Calculated properties

Ta3Pd (Cmmm) was studied in PET-OMat-S (machine-learned potential), where its lowest optical phonon at the zone centre (negative if imaginary) equals 50.12 cm⁻¹.
Within DFT (LDA), post-perovskite MgGeO3 (Cmcm) (remark: doubtful: it includes the strain energy of another functional's geometry) is found to have a formation energy of -2.39 eV per atom. In the lab, MgGeO3 (phase not stated) shows a formation enthalpy of -1208.3 kJ/mol (298 K).
Within DFT-PBEsol, AuPd3 (I4/mmm) (using the AuCu3 cell parameters) is found to have a resistivity times mean free path, ρλ (in the basal plane) of 6.123 10⁻¹⁶ Ω m² and a resistivity times mean free path, ρλ (along c) of 6.839 10⁻¹⁶ Ω m².
LaRu2Ge2 (I4/mmm) was studied in DFT-r2SCAN, where its density of states within about 0.2 eV of the Fermi level equals 0.405 states/eV per atom.
Within MACE-MPA-0 (machine-learned potential), Ba2Sb2O2Te3 (C2/m) is found to have a formation energy of -1.45 eV per atom.
Within DFT-PBEsol, Ba2Zn2O2SeTe (P3m1) is found to have a hole mass (harmonic mean over directions) of 0.322 m_e, a shear modulus (Hill average) of 23.93 GPa, a Young's modulus (Hill average) of 62.19 GPa, an elastic constant C11 of 92.82 GPa and an elastic constant C12 of 47.79 GPa.
Cd3HgZn2Te5Se (Cm) was studied in PET-OMat-S (machine-learned potential), where its shear modulus (Hill average) equals 16.17 GPa, its Young's modulus (Hill average) equals 42.41 GPa, its highest zone-centre vibration of the computed cell equals 182.4 cm⁻¹, its energy of mixing from Cd3HgZn2Te6 and Cd3HgZn2Se6 in the Cm structure equals 6.217 meV/atom, its Poisson's ratio (Hill average) equals 0.311 and its longitudinal speed of sound in a polycrystal equals 3.187 km/s.
Within DFT-HSE06, ordered Cs0.5Na0.5InO (Cm) is found to have a bulk modulus of 18 GPa.
TiV2Si2 (P4/mbm) was studied in SCAN (remark: doubtful: it includes the strain energy of another functional's geometry), where its formation energy equals -0.63 eV per atom.
Within DFT-r2SCAN, Ag2SeI4 (I4/m) (remark: doubtful) is found to have a hole mass (harmonic mean over directions) of 1.604 m_e.
TaTiSi2 (Amm2) was studied in DFT-r2SCAN, where its phonon-limited resistivity at 300 K equals 27.3 μΩ cm.
V5WC3 (P3m1) (on the lattice of Nb5WC3) was studied in DFT-PBEsol (remark: doubtful: a control may not isolate what it is meant to, or may not be quite as described), where its density of states within about 0.2 eV of the Fermi level equals 0.778 states/eV per atom.